When the reaction Rh(C2H4)2(acac)* → Rh(C2H4)2* + acac* on Rh(111) precovered with 10.2 Si per nm² (1.57 nm² cell, acac: acetylacetonate) is calculated with optB88-vdW//rev-vdW-DF2 (remark: the same calculation in rev-vdW-DF2 missed its lab check on clean surfaces' barriers; the saddle has no imaginary mode on a rigid slab; the surface itself rearranges; the clean surface's value is doubtful), the change in apparent activation energy relative to the clean surface, both measured from the gas phase is -1.70 eV.